Al$_5$GaN$_6$ (P31m, No. 157) by GGA-PBEsol → transverse speed of sound in a polycrystal 5.570 km/s, elastic Debye temperature 838.2 K
Al$_2$In$_2$P$_2$AsSb (Pmm2, No. 25) by LDA → hole mass (harmonic mean over directions) 0.152 m_e, shear modulus (Hill average) 34.64 GPa, Young's modulus (Hill average) 88.76 GPa, highest zone-centre vibration of the computed cell 389.8 cm⁻¹, Poisson's ratio (Hill average) 0.281, Vickers hardness (empirical estimate) 5.230 GPa